Calculated properties

Compound & Space group & Case & Theory & Remark & Result \\
\hline
Ta4Pd & Fmmm & (010) surface, 6.7 Å film & DFT (r2SCAN) & - & density of states within about 0.2 eV of the Fermi level 0.879 states/eV per atom \\
Cs$_{4}$RhO$_{4}$(1 0 0) surface & I4/m & 8.6 Å slab & r2SCAN+D3(BJ) & not the ground state & largest spin moment on one atom 1.443 μB \\